Calculated properties

When the Pt_Pd defect in Ba4PdAg3 (space group Pmm2) (1 out of 4) is calculated with r2SCAN+D3(BJ)-ATM, the density of electronic states g(E) within roughly 0.4 eV on either side of the Fermi level is 0.669 states/eV per atom.